At the GW (G0W0 from r²SCAN) level, ZnPbHg6S8 (Pm) shows a theoretical band gap of 0.98 eV.
At the evGW0@r²SCAN level, CsAuSe2 (P4/mbm) (at 2 GPa) shows a theoretical band gap of 2.18 eV.
At the HSE06 level, ordered Hg0.5Zn0.5S0.75Te0.25 (R3m) shows a theoretical band gap of 0.00 eV.
According to DD-PBE0, C7H5P (Pc) has a theoretical band gap of 5.07 eV.
At the M06-2X level, C52H46O4 (P-1) shows a theoretical band gap of 4.90 eV.
At the r2SCAN level, Ni3Cu3Ga2 (Pmmm) shows a theoretical band gap of 0.00 eV.
At the HSE12 level, CsRbV2N4 (F-43m) (-3.6% biaxial strain in the (001) plane, other dimensions held) shows a theoretical band gap of 1.69 eV.
According to LDA+U, AgNaVF6 (F-43m) has a theoretical band gap of 0.00 eV.